First-principles data

PBEsol predicts that the band of the symmetric Mo-Si stretch of SiH bonded to three Mo (one mode per cell) at the reacting site before the step SiH3* → SiH2* + H* (earlier: SiH4 dissociates at its bond to H) on uncovered (110) face of molybdenum (supercell cross-section 1.1 nm²) has a mean length of the stretching bonds of 2.528 Å. r2SCAN + T-matrix and Boltzmann transport predicts that a Mn-for-In substitution (Mn_In) in ZnInGaO4 (IGZO) (space group No. 160) (ordered host, defect charge +1, spin moment 3 μ_B per defect, carrier scattering of phonons omitted, defect density 1E20/cm³, direction-averaged) (remark: this method missed its lab check on dopants that give free carriers; the defect's scattering is probably a little low; leaves out scattering by the defect's spin or reorientation; the change in the bonds probably reaches beyond the atoms calculated; the real, disordered material conducts heat much less well; probably a little high, from the phonon mesh) has a reduction of the lattice thermal conductivity at 300 K of 10 % and an added thermal resistivity at 300 K of 4.7 m K/kW. BEEF-vdW on rev-vdW-DF2 geometries gives an ordered monolayer of the alcohol C10H5F17O (R-OH → RO* + H*, R = 1H,1H,2H,2H-perfluorodecyl, H* on a surface anion) on bare wurtzite ZnO(10-10) (2.39 molecules per nm², 2 per cell) (remark: this kind of calculation missed its lab check; such changes were mostly too negative; protons moved, so the layer isn't quite the equation's product) a change in work function on coating (the step in the vacuum level, with no band bending) of 0.07 eV. r2SCAN + one-dimensional multiphonon theory with HSE06 coupling gives a P-for-Al substitution (P_Al) in wurtzite aluminium nitride (net spin moment: 1 μB for charge +1, 0 μB for charge 0, metastable defect configuration for charge 0) (remark: one charge is never the lowest (negative U); the carrier changes its orbital on the way; one vibration describes it poorly; from an extrapolated curve; depends on where the coupling is taken; such values missed their lab check badly, and real capture can be far faster) a direct multiphonon capture cross-section at 300 K (hole capture at charge 0) of 3.8e-19 cm². rev-vdW-DF2 predicts that WO2 on the Si-terminated tetragonal WSi2(112) surface at an initial O coverage of 12.1 atoms/nm² (cell cross-section 1.24 nm^2) (remark: this method missed its lab check on clean surfaces; the surface itself rearranges; the layer rearranges into a higher form than its reference, and a lower one may exist; an adsorbed state may be short-lived; may include a further rebuilding of the surface) has an adsorption energy (negative if bound) of -4.89 eV. BEEF-vdW on rescaled rev-vdW-DF2 geometries predicts that outward hopping of atomic N at the Ru(10-11) facet (N adlayer at 10.6 at./nm² (7 at./cell), only the most weakly held atom starting below the surface, from its energetically preferred site within a depth of 2.15 Å to its preferred surface site) (remark: not checked against measurements; the highest saddle may be that of a move along the surface) has an overall barrier (without zero-point energy) of 1.21 eV. optB88-vdW//rev-vdW-DF2 predicts that the reaction Ni(CH2CHCH2)(Cp)* → Ni(CH2CHCH)(Cp)* + H* on Al-terminated Ni2Al3(10-11) (remark: this method puts whole depositions too far uphill) has a reaction energy (each species adsorbed separately) of -2.44 eV. r2SCAN gives Mo_Al at the (112)[1-10] symmetric tilt grain boundary in θ-CuAl2 (Al substitutional site, 1.1 Å off the boundary plane, 1 solute/0.83 nm²) (remark: not checked against measurements) a segregation energy from a substitutional site in bulk CuAl2 (negative if bound) of -0.64 eV. r2SCAN+rVV10 gives Eu-doped tetragonal (P42/nmc) HfO2 with Eu on 18.8% of cation sites and compensating vacancies on 4.69% of O sites (σ = 0, single SQS configuration, Hf26Eu6O61) (remark: not checked against measurements; the tetragonal cell is distorted, and is tetragonal only on average; nearer to cubic than to tetragonal) a shortest edge of the pseudocubic cell of 5.134 Å, a middle edge of the pseudocubic cell of 5.140 Å and a longest edge of the pseudocubic cell of 5.155 Å. RPBE//rev-vdW-DF2 gives COOH adsorbate on NiAl(100), Al-terminated (remark: the same calculation in rev-vdW-DF2 missed its lab check) a formation energy (against H2O(g), CH4(g) and H2(g)) of 1.08 eV. r2SCAN+rVV10 gives the reaction Ge-S + H2S → Ge-SH + H-S of one molecule with one Ge-S bond in amorphous GeS2 (at one 2.15 Å bond picked for a low transition state, with the attacked Ge bonded to 3 S, and the leaving S to 2 Ge at an angle of 105° to the bond) (remark: a learned potential made the glass) a zero-point correction to the energy of the molecule beside the bond before it reacts (relative to the free gas and the empty glass) of 0.09 eV. r2SCAN gives a Zn atom (bonded to 4 O; 2.87 Å from the defect) at an O vacancy holding two H (charge +2; as one H on metal and a hydroxyl; the missing O was bonded to 3 In and 1 Zn; nearest metals In at 2.0 Å, Zn at 2.3 Å, In at 2.4 Å, In at 2.8 Å and Zn at 2.8 Å) in amorphous In-Ga-Zn-O (In:Ga:Zn = 2:1:3) (remark: such values missed their lab check; a learned potential made the glass; the sign means little, as η is near 1) a quadrupole coupling C_Q of ⁶⁷Zn of 22.6 MHz and a field-gradient asymmetry η of 0.96. r2SCAN molecular dynamics gives a knocked-on boron atom in BN (boron nitride) (hexagonal BN structure, atom with 3 N neighbours, 192 atoms at 0 K, lattice from r2SCAN+rVV10, recoil direction [1 -0.49 -0.51 -0.02] (31° from a bond), passing 0.1 Å from the B atom 2.5 Å along the path, one run with a 67.5 eV recoil) a potential energy over the perfect crystal's (at 258.15 fs) of 22.21 eV. DD-PBE0 on HSE06 geometries predicts that a W-for-Hf substitution (W_Hf) in ferroelectric orthorhombic hafnium dioxide (charge -2, spin 1, about C1 symmetry, nucleus: Hf with 8 O at 2.03 to 2.76 Å, 3.7 Å from the atom with the most spin) (remark: hardly checked against measurements for such a metal; this charge is never the stable one; the electron may be partly the host's own; the isotropic part lacks core polarization) has an isotropic ¹⁷⁷Hf hyperfine coupling a of 7.76 MHz and an axial ¹⁷⁷Hf hyperfine coupling b (A∥ = a + 2b) of 0.25 MHz. HSE06 on r2SCAN geometries predicts that a Ga atom (bonded to 4 O; 3.86 Å from the defect) at an O vacancy (charge +2; the missing O was bonded to 1 In and 2 Ga; nearest metals Ga at 2.1 Å, In at 2.1 Å, Ga at 2.2 Å, Ga at 2.6 Å and Ga at 3.4 Å) in a-In-Ga-O (cation ratio In:Ga = 1:2) (remark: such values missed their lab check; a learned potential made the glass) has a quadrupole coupling C_Q of ⁷¹Ga of 22.6 MHz. rev-vdW-DF2 gives SiHCl3(ads) → SiHCl2(ads) + Cl(ads) on Si-terminated TaSi2(10-12), CH3-precovered at 7.9 nm⁻² (cell cross-section 1.53 nm^2) (remark: this method missed its lab check on clean surfaces' barriers; the surface itself rearranges; the layer rearranges into a higher form than its reference, and a lower one may exist; an adsorbed state may be short-lived; the layer has a lower arrangement that the search missed; the barrier may be too high, as the path starts above the reactants' lowest state; the barrier may be too low, as DFT didn't follow the whole path) a reverse activation barrier from the separately adsorbed products of 2.18 eV. ωB97M-V/C-PCM//B3LYP-D4 gives the reaction of H3PO4 with Sn(OH)3–OSn(OH)3 (model compound for SnO2) that cleaves the Sn–O linkage in aqueous solution (explicit solvation by 3 further H2O, 1 mol dm⁻³ etchant, mechanism in which the metal first coordinates the new ligand) (remark: this method missed its lab check; the change with temperature is unreliable; the metal has fewer neighbors than in many solids, so may react far more easily than its film; the metal may hold too few waters; ωB97M-V's barriers on metals are below measured ones; forms with a further bridge, which can be much lower, were left out) a log10 of the Eyring rate per bond in s⁻¹ (160 °C, 1 mol/L of etchant) of 5.6. HSE06 on r2SCAN geometries gives amorphous ZrSiO4 with one added Rh atom (averaged over cells with only the lowest-energy site of each counted) (remark: not checked against measurements; a learned potential made the glass) a transition level above valence band (+3/+2) of 1.91 eV, a transition level above valence band (+2/+1) of 2.50 eV, a transition level above valence band (+1/0) of 3.70 eV and a transition level above valence band (0/-1) of 4.11 eV. LAK on r2SCAN geometries predicts that an In atom (bonded to 5 O at 2.13 to 2.28 Å) in amorphous In-Zn oxide (In:Zn = 2:1) (defect-free, quenched sample 6) (remark: such values missed their lab check, which had only other elements; a learned potential made the glass) has a quadrupole coupling C_Q of ¹¹⁵In of 110 MHz. ωB97M-V/SMD//B3LYP-D4 with 12 explicit outer waters predicts that [Ru(C3H4N2)2(H2O)4]2+ in water (octahedral, singlet, ligand bound by 2 ring N, protonated at ring N ×2; ligand, in any protonation state: imidazole) has a total intrinsic atomic orbital charge on the outer waters of 0.42 e. PBEsol on HSE06 geometries predicts that Mg on Ga's site next to a vacancy of P in zinc-blende GaP (space group F-43m) (charge -3, spin 1/2, about Cs symmetry, nucleus: P with 3 Ga at 2.33 to 2.34 Å and 1 Mg at 2.59 Å, 4.28 Å from the atom with the most spin, mean of 2 alike) (remark: the isotropic part lacks core polarization; in a test radical the isotropic part was over 25% off the all-electron value) has an isotropic ³¹P hyperfine coupling a of 29.1 MHz and an axial ³¹P hyperfine coupling b (A∥ = a + 2b) of 3.63 MHz. HISS predicts that an O vacancy near the interface of orthorhombic HfO2(100) on amorphous Al2O3 (5.1 Å into the amorphous Al2O3 from interface 2, at a site bonded to 3 Al, Fermi level at the VBM of orthorhombic HfO2, against O2 molecules) (remark: one site in one model; a lower structure may be missing; not checked against measurements) has a formation energy (charge +2) of -1.20 eV. HISS + transition-state theory with a kT/h prefactor gives Si DB with Si_2O backbonding near the HfO2/Si(001) interface (0.4 Å into the Si from interface 1, the upper (001) face of Si against HfO2, total charge 0, reaction: Si• + H2S → Si-SH + H) (remark: one path at one site in one model; the bonds that change differ from those named; the released atom ends up bonded, not free; not checked against measurements) a log10 of the zero-point-corrected reverse rate per second (at 125 °C) of 7.1 and a log10 of the zero-point-corrected reverse rate per second (at 400 °C) of 9.7. HSE06 gives an Al–Ta defect pair (Al_Zr–Ta_Hf) in ordered Hf0.5Zr0.5O2 (space group No. 7) (polar orthorhombic phase, Hf and Zr in alternate (001) planes, charge +1, spin 1/2, about C1 symmetry, nucleus: Zr with 7 O at 2.04 to 2.30 Å, 3.67 Å from the atom with the most spin) (remark: hardly checked against measurements for such a metal; a lower, rearranged state exists; the isotropic part lacks core polarization) an axial ⁹¹Zr hyperfine coupling b (A∥ = a + 2b) of 0.15 MHz.